Calculated properties

formula, symmetry, theory, result
CaZn(SO4)2, C2/m, r2SCAN + spin-orbit coupling, energy separation of the spin-split valence bands 0.00 meV; spin-splitting coefficient α_VB 0.00 eV Å; CB spin splitting 0.00 meV; linear spin-splitting coefficient of the conduction band 0.00 eV Å
C12H23NO6, "P1, #1", r2SCAN + spin-orbit coupling, energy separation of the spin-split valence bands 0.00 meV; CB spin splitting 0.00 meV
lanthanum sulfide, "R-3c, #167", r2SCAN + spin-orbit coupling, energy separation of the spin-split valence bands 0.00 meV; spin-splitting coefficient α_VB 0.00 eV Å; CB spin splitting 0.00 meV; linear spin-splitting coefficient of the conduction band 0.00 eV Å
Ba2 N3 Ta1, "C2/c, #15", r2SCAN + spin-orbit coupling, energy separation of the spin-split valence bands 0.00 meV; spin-splitting coefficient α_VB 0.00 eV Å; CB spin splitting 0.00 meV; linear spin-splitting coefficient of the conduction band 0.00 eV Å
Cs1 Ge1 I6 Y1, "P312, #149", r2SCAN + spin-orbit coupling, energy separation of the spin-split valence bands 140 meV; CB spin splitting 30 meV
C7H9FO3, P212121, r2SCAN + spin-orbit coupling, energy separation of the spin-split valence bands 0.00 meV; CB spin splitting 0.00 meV
C3H9Br3P2, "P2_1/c, #14", r2SCAN + spin-orbit coupling, energy separation of the spin-split valence bands 0.00 meV; spin-splitting coefficient α_VB 0.00 eV Å; CB spin splitting 0.00 meV; linear spin-splitting coefficient of the conduction band 0.00 eV Å
Fe1 H8 Mg2 Na2, "Pbam, #55", r2SCAN + spin-orbit coupling, energy separation of the spin-split valence bands 0.00 meV; spin-splitting coefficient α_VB 0.00 eV Å; CB spin splitting 0.00 meV; linear spin-splitting coefficient of the conduction band 0.00 eV Å
KDA (potassium dihydrogen arsenate), "I-42d, #122", r2SCAN + spin-orbit coupling, energy separation of the spin-split valence bands 12 meV; CB spin splitting 0.00 meV
Br6 Na2 Sc1 Tl1, "R3, #146", r2SCAN + spin-orbit coupling, energy separation of the spin-split valence bands 29 meV; conduction-band split-off energy 0.098 eV; CB spin splitting 43 meV; linear spin-splitting coefficient of the conduction band 0.26 eV Å
C12H17ClN2OS, "P-1, #2", r2SCAN + spin-orbit coupling, energy separation of the spin-split valence bands 0.00 meV; spin-splitting coefficient α_VB 0.00 eV Å; CB spin splitting 0.00 meV; linear spin-splitting coefficient of the conduction band 0.00 eV Å
C15H13N3O2S, "P-1, #2", r2SCAN + spin-orbit coupling, energy separation of the spin-split valence bands 0.00 meV; spin-splitting coefficient α_VB 0.00 eV Å; CB spin splitting 0.00 meV; linear spin-splitting coefficient of the conduction band 0.00 eV Å